Computed values

| Formula | Space group | Functional | Remark | Result |
|---|---|---|---|---|
| HgBe₃S₃Se | R3m, rhombohedral | r2SCAN+D3(BJ) | - | hole mass (harmonic mean over directions) 0.698 m_e |
| Rb₂AgBiCl₆ (rubidium silver bismuth chloride) | Fm-3m, cubic | mBJ | - | hole mass (harmonic mean over directions) 0.485 m_e |
| K₂GaScO₄ | P2/m, monoclinic | DFT-r2SCAN | doubtful | hole mass (harmonic mean over directions) 1.101 m_e |
| CsAuO₂ | C2/m, monoclinic | mBJ | - | hole mass (harmonic mean over directions) 1.660 m_e |
| ordered In₀.₄Al₀.₄Ga₀.₂Sb₀.₈As₀.₂ | Imm2, orthorhombic | r2SCAN+D3(BJ)-ATM+SOC | - | hole mass (harmonic mean over directions) 0.078 m_e |
| GaAl₄As₃Bi₂ | R3m, rhombohedral | DFT-HSE06 | doubtful: the gap is so narrow that the bands may be inverted | hole mass (harmonic mean over directions) 0.079 m_e |
| Be₄Se₃O | P-43m, cubic | rSCAN | - | hole mass (harmonic mean over directions) 0.471 m_e; energy of mixing from BeSe and BeO in the F-43m structure 284.5 meV/atom |
| BaVSbO₆ | P312, trigonal | MS1 | - | hole mass (harmonic mean over directions) 1.980 m_e |
| CaTa2O6 | C2/m | DFT-r2SCAN | doubtful | hole mass (harmonic mean over directions) 1.420 m_e |
| NaYPoTe | R-3m, rhombohedral | DFT-PBEsol | - | hole mass (harmonic mean over directions) 0.263 m_e |
| Sc₂Se₃ (scandium sesquiselenide) | C2/m, monoclinic | DFT-r2SCAN | - | hole mass (harmonic mean over directions) 0.712 m_e |
| ordered Mg₀.₅Cd₀.₂₅Zn₀.₂₅Se₀.₅S₀.₅ | Cm, monoclinic | r2SCAN+D3(BJ)-ATM | doubtful | hole mass (harmonic mean over directions) 0.632 m_e |
| Na₃TaO₄ (sodium orthotantalate) | C2/m, monoclinic | v2-sregTM | doubtful | hole mass (harmonic mean over directions) 1.557 m_e |
| BaSrTe2 | R3m | MGGAC | - | hole mass (harmonic mean over directions) 0.484 m_e |
| Ba₂CaS₃ | Immm, orthorhombic | DFT-r2SCAN | - | hole mass (harmonic mean over directions) 0.619 m_e |
| Li2CdGeSe4 | I-42m | PBEsol+D3 | - | hole mass (harmonic mean over directions) 0.715 m_e |
| K₂NaInI₄ | P2/m, monoclinic | r2SCAN+rVV10 | - | hole mass (harmonic mean over directions) 1.128 m_e |
| ordered In₀.₂Ga₀.₈Sb | I-4, tetragonal | DFT-r2SCAN | - | hole mass (harmonic mean over directions) 0.047 m_e |
| PoGa₂S₄ | I4/m, tetragonal | DFT-PBEsol | - | hole mass (harmonic mean over directions) 0.753 m_e; shear modulus (Hill average) 20.26 GPa; Young's modulus (Hill average) 45.87 GPa; elastic constant C11 51.24 GPa; elastic constant C12 -11.95 GPa |
| MgBe₄S₂Se₃ | Imm2, orthorhombic | TASK | doubtful | hole mass (harmonic mean over directions) 0.776 m_e |
| Cs2Rb2Br3I | Cmmm | AM05 | doubtful | hole mass (harmonic mean over directions) 2.012 m_e |
| MgGa₂Se₃Te | P1, triclinic | SCAN+rVV10 | - | hole mass (harmonic mean over directions) 0.398 m_e |
| ordered YOI₀.₇₅Br₀.₂₅ | Cm, monoclinic | HSE06+D3(BJ) | - | hole mass (harmonic mean over directions) 0.585 m_e; energy of mixing from YOBr and YOI in the R-3m structure 1.541 meV/atom |
| Ba₂TiPtO₆ | Fm-3m, cubic | DFT-PBEsol | doubtful | hole mass (harmonic mean over directions) 1.941 m_e |